First-principles data

| Crystal | Space group | Case | Theory | Result |
|---|---|---|---|---|
| Zn2Au2CaSr | P21/c, monoclinic | (2+2) SL | r2SCAN | average volume per atom 22.4 Å^3/atom |
| Ni2Pt2CoFe | P-6m2, hexagonal | (1+1) SL | PBEsol | net magnetization 1.14 Bohr magnetons per atom |
| Co3PtZr2Si2Ge2 | Pmm2, orthorhombic | (1+1) SL | HSE06 | average volume per atom 14.3 Å^3/atom |
| GaPtMg | P63/mmc, hexagonal | - | r2SCAN | E_form -0.74 eV per atom |